monoclinic Ge₄SiS₆ [#9] by r2SCAN+rVV10 => formation enthalpy -0.3 eV atom⁻¹
Hg3SeS2 [C2] by HSEsol => formation enthalpy -0.3 eV atom⁻¹
orthorhombic ScBiS₃ [#62] by rev-vdW-DF2 => formation enthalpy -1.2 eV atom⁻¹
rhombohedral Nb₇Sr₆O₂₁ [#148] by r2SCAN+rVV10 => formation enthalpy -3.2 eV atom⁻¹